Within WC, Sn3HgS4 [P-43m] is found to have a calculated energy band gap of 0.00 eV.
Pb₃Ge₆C [#160] was studied in DFT (r2SCAN), where its calculated energy band gap equals 0.00 eV.